Simulation summary

reaction Ru(dmbd)* + O* → Ru(CH3C(CH)C(CH2)CH3)* + OH* on Ru(0001), dmbd: 2,3-dimethylbutadiene | optB88-vdW//rev-vdW-DF2 (remark: the same calculation in rev-vdW-DF2 missed its lab check) | activation barrier from the separately adsorbed reactants: 1.74 eV
adsorbate reaction SiCl* + H* ⟶ HCl* + Si* on the (111) surface of molybdenum | optB88-vdW//rev-vdW-DF2 (remark: the same calculation in rev-vdW-DF2 missed its lab check; probably too high; only an estimate, as no saddle converged; a reactant or product has no intact minimum) | activation barrier from the separately adsorbed reactants: 1.33 eV